Simulation summary

Within r2SCAN+rVV10, a neutral S atom on Ge's site in biaxially strained (−3.0%) clean Ge(001)-(2×1) (1.20 nm² cell) is found to have a mean S–host bond length with S in the top atomic layer of 2.41 Å, an average S–host bond length for S in the second atomic layer of 2.45 Å, a mean nearest-neighbour S–host distance in the third atomic layer, below a dimer row of 2.46 Å, a mean bond length of S to its host neighbors in the fourth layer, inter-row site of 2.39 Å, an average S–host bond length for S in the sixth atomic layer of 2.49 Å and a mean S–host bond length at a layer-9 site of 2.50 Å.